## tetragonal Zr3Se2 (I4/mmm), external pressure of 1.5 GPa
HSE06+D3(BJ) results
density of states N(E) averaged over approximately E_F ± 0.2 eV: 0.292 states/eV per atom

## SrCuO2 (Cmcm), at 10 GPa
SG4 results
density of states N(E) averaged over approximately E_F ± 0.2 eV: 0.168 states/eV per atom

## orthorhombic MnAg5 (Cmmm)
PBEsol results
density of states N(E) averaged over approximately E_F ± 0.2 eV: 0.394 states/eV per atom
spin polarization P close to the Fermi level: -27.20 %
largest on-site spin moment: 4.133 Bohr magnetons

## cubic Ag (Im-3m)
r²SCAN results
density of states N(E) averaged over approximately E_F ± 0.2 eV: 0.271 states/eV per atom
Fermi velocity averaged over the Fermi surface: 14.41 10⁵ m/s

## InHfZr2N4 (P2/m)
r²SCAN results
density of states N(E) averaged over approximately E_F ± 0.2 eV: 0.325 states/eV per atom
shear modulus (VRH average): 127.2 GPa
VRH Young's modulus: 324.2 GPa
ν_VRH: 0.275
polycrystalline longitudinal sound velocity: 6.708 km s⁻¹
v_t (polycrystal): 3.740 km s⁻¹

## La6LuGaO (F-43m)
PBEsol results
density of states N(E) averaged over approximately E_F ± 0.2 eV: 1.317 states/eV per atom

## tetragonal Ni3Co4Al (P4/mmm)
LDA (VWN) results
density of states N(E) averaged over approximately E_F ± 0.2 eV: 1.221 states/eV per atom
spin polarization P close to the Fermi level: -64.46 %
largest on-site spin moment: 1.536 Bohr magnetons

## trigonal MgHg2Te3 (P-3m1), lattice parameters set to CdHg2Te3 values
BLYP results
density of states N(E) averaged over approximately E_F ± 0.2 eV: 0.613 states/eV per atom